Computed values

r²SCAN+U+rVV10 shifted to the HSE06 gap predicts that CsCrVI6 (P312) has an ordinary-ray index of refraction at a wavelength of 589 nm of 1.90 and a c-axis refractive index at 589 nm of 2.08.